Simulation summary

compound, symmetry, system, theory, remark, isotropic ¹⁷⁷Hf hyperfine coupling a [MHz], axial ¹⁷⁷Hf hyperfine coupling b (A∥ = a + 2b) [MHz]
monoclinic HfO2, P21/c, "interstitial C, charge -1, spin 1/2, about C1 symmetry, nucleus: Hf with 7 O at 2.11 to 2.31 Å and 1 C at 2.17 Å, 2.17 Å from the atom with the most spin", r²SCAN on HSE06 geometries, this charge is never the stable one; the isotropic part lacks core polarization, 3.83, 2.43